Compound, Symmetry, experiment, Theory, Calculated VBM–CBM gap [eV]
ordered Hf₀.₅Ti₀.₅O₂, I4₁/a, "Hf0.5Ti0.5O2 (orthorhombic, Pbcn): optical gap = 3.42 eV (film, as deposited, indirect allowed transition, XPS Hf:Ti 0.48:0.52, optical absorption)", revPBE, 3.2
Hf₂SiGeO₈, Immm, -, vdW-DF-cx, 1.5
ordered Ga₀.₅Al₀.₅As, Cm, -, HSE06, 2.0
ordered Sc₀.₅Al₀.₅N, P3m1, -, LDA, 2.8